Task: estimate the r²SCAN result for TiHg [P4/nmm].
Answer: maximum local magnetic moment 1.05 Bohr magnetons, saturation magnetization 0.00 T, absolute DOS spin polarization at EF 0.00 % and magnetic energy difference ΔE = E_other − EFM (lowest-energy other order) -10 meV per magnetic atom

Task: estimate the r²SCAN result for rhombohedral La2Ni2Se [R-3m] (remark: the magnetic order is undecided).
Answer: maximum local magnetic moment 0.24 Bohr magnetons, saturation magnetization 0.03 T, absolute DOS spin polarization at EF 46 % and magnetic energy difference ΔE = E_other − EFM (lowest-energy other order) 0.0 meV per magnetic atom